DFT results

hexagonal KBeSb (space group #187) / AFQMC on cohesion (with the RPA's size correction) / E_coh (AFQMC) 2.75 eV per atom / fraction of the cohesive energy due to electron correlation 41 %
monoclinic CuTa3S6 (space group #12) / r2SCAN / volume 19.5 Å3/atom
GaAlN2 (space group R-3m) / r2SCAN / ρ_calc 5.88 g/cc / energy above the convex hull of competing phases 348 meV/atom / cohesive energy 4.80 eV per atom
orthorhombic RbAgScF6 (space group #74) / r2SCAN+rVV10 / theoretical band-gap energy 0.93 eV